Simulation summary

- NiZrO3 (space group R3c): r²SCAN theoretical smallest direct gap 2.766 eV
- LiAgO (space group C2/c), at 2.5 GPa: optB88-vdW theoretical smallest direct gap 1.169 eV